* α-quartz SiO2(10-10) with 7.6 vicinal silanols per nm², band of the Si-O stretch of OH bonded to Si (mixed with the motion of the slab's own bonds; the 3rd highest in wavenumber of 3 such; one mode per cell) at the reacting site after the step O-H* + HfCl4 → O-HfCl3* + HCl, 1.3 nm² cell: PBEsol (remark: such values missed their lab check in r2SCAN+rVV10; the product may have lower forms) harmonic wavenumber 850 cm-1